Task: estimate the PBEsol on r2SCAN+rVV10 geometries result for a (11-20)-cut slab of B4 (wurtzite, P63mc) ZnO with 10 cationic layers and vacuum on both sides (with 2 adsorbed H2O per face in a 29 Å² surface unit cell) (remark: not checked against measurements).
Answer: energy relative to the bulk wurtzite (P63mc) phase and free H2O at 0 K -61.3 meV per cation